Q: What does r2SCAN give for a neutral Rh-on-Zr antisite defect in AuIrRhZn3Zr3 in P3 (27-atom cell, μi = μi(pure element))?
A: The E_f is 1.70 eV.

Q: What does r2SCAN+SOC give for neutral interstitial Rh in RhSb2Zr6 in P31m (27-atom cell, μi = μi(pure element)) (remark: doubtful: it includes the strain energy of another functional's geometry)?
A: The E_f is 1.44 eV.